compound & case & functional & remark & piezoelectric constant e31 [C/m²] & piezoelectric constant e32 [C/m²] & piezoelectric constant e15 [C/m²] & piezoelectric constant e24 [C/m²] \\
\hline
HfO2:(Al,V) in the polar Pca2₁ phase, on 9.38% and 9.38% of cation sites respectively & no applied stress, random alloy modelled by one Hf26Al3V3O64 SQS, single-domain, axis convention: 1 the longest axis, 3 parallel to P on the fluorite-referenced branch & DFT-LDA & not checked against measurements & -1.80 & -2.19 & -0.37 & 0.71 \\